First-principles data

LDA gives the (10-11) surface of RhPt4 (R-3m) (4.8 Å film) (remark: doubtful: it includes the strain energy of another functional's geometry) a surface energy of 2.61 J/m².
MACE-MPA-0 (machine-learned potential) gives the (001) surface of tetragonal BaGe4Pd4 (I4/m, #87) (4.8 Å film) a surface energy of 0.53 J/m².
PBEsol predicts that the (10-10) surface of rhombohedral Sc2S3 (scandium sesquisulfide) (R-3c, #167) (5.5 Å film) has a surface energy of 0.92 J/m².
vdW-DF2 predicts that the (10-10) surface of Ru3PtGa4 (R-3m) (3.7 Å film) (remark: doubtful: it includes the strain energy of another functional's geometry) has a surface energy of 0.98 J/m².
HSE06 gives the (101) surface of EuRu2As2 (I4/mmm) (7.7 Å film) (remark: doubtful: it includes the strain energy of another functional's geometry) a surface energy of 1.47 J/m².
PBEsol predicts that the (010) surface of orthorhombic Cd2S3Zn (Pmn21, #31) (12.1 Å film) has a surface energy of 0.45 J/m².
SCAN+rVV10 predicts that the (10-10) surface of hexagonal Ga3GePd2Y3 (P-62m, #189) (6.4 Å film) (remark: doubtful: it includes the strain energy of another functional's geometry) has a surface energy of 1.62 J/m².
PET-MAD-S 1.6 (machine-learned potential) gives the (100) surface of orthorhombic GaPd2Sc2 (Immm, #71) (8.5 Å film) a surface energy of 1.60 J/m².
vdW-DF2 gives the (10-10) surface of C14 Cr2Ti (12.5 Å film) (remark: doubtful: it includes the strain energy of another functional's geometry) a surface energy of 2.44 J/m².
r2SCAN+rVV10+SOC gives the (010) surface of monoclinic F6InTiTl (Cm, #8) (9.1 Å film) (remark: doubtful: it includes the strain energy of another functional's geometry) a surface energy of 0.23 J/m².
PBEsol predicts that the (110) surface of cubic Cs2F6RuTl (Fm-3m, #225) (13.0 Å film) has a surface energy of 0.20 J/m².
PBEsol gives the (10-11) surface of Pd2AgSn4 (R-3m) (3.7 Å film) a surface energy of 0.76 J/m².
SevenNet-l3i5 (machine-learned potential) predicts that the (110) surface of tetragonal Al5IrRh4 (P4/mmm, #123) (8.4 Å film) has a surface energy of 1.62 J/m².
PBEsol predicts that the (100) surface of monoclinic PdTe5 (P2/m, #10) (10.2 Å film) has a surface energy of 0.34 J/m².
PET-OMAD-S (machine-learned potential) gives the (100) surface of PbSnO3 (C2/m) (18.8 Å film) a surface energy of 0.36 J/m².
SevenNet-0 (machine-learned potential) predicts that the (010) surface of orthorhombic MgRhZr (Pnma, #62) (9.4 Å film) has a surface energy of 1.08 J/m².